Calculated properties

Compound & Space group & Case & Method & Remark & Surface energy [J/m²] \\
\hline
SrLa$_5$In$_4$(110) slab & P4/mmm, No. 123 & 5.5 Å slab & r2SCAN+D3(BJ)-ATM+SOC & doubtful: it includes the strain energy of another functional's geometry & 0.79 \\
Y$_5$Sn$_3$(101) slab & I4/mcm, No. 140 & 8.1 Å slab & r²SCAN & - & 0.99 \\
RhPt$_2$Al$_4$(10-11) slab & R-3m, No. 166 & 10.8 Å slab & GGA-PBEsol & - & 1.88 \\
CaCoSb$_2$(100) slab & P4/nmm, No. 129 & 8.5 Å slab & PET-OMat-S (machine-learned potential) & - & 0.55 \\